{"compound": "Hf1 Mo1 S6 V1", "space_group": "P312, no. 149", "method": "sX-LDA", "net magnetization [Bohr magnetons per atom]": 0.33}